γ-CuTi-type ZrAg was studied in r2SCAN+rVV10, where its calculated band gap equals 0.00 eV. Within MACE-MPA-0 (machine-learned potential), TiGeN2O in Cc, No. 9 is found to have a transverse speed of sound in a polycrystal of 3.067 km/s and an elastic Debye temperature of 404.4 K. TiWAl2Sn2 in Cc, No. 9 was studied in PBEsol, where its mean distance from Sn to its 15 nearest neighbours equals 3.232 Å and its mean distance from Al to its 15 nearest neighbours equals 3.232 Å. A neutral Si-on-Ni antisite in LaNiSi in I41md (30-atom cell, from the pure elements) was studied in r2SCAN (remark: doubtful: it includes the strain energy of another functional's geometry), where its defect formation energy equals -0.50 eV.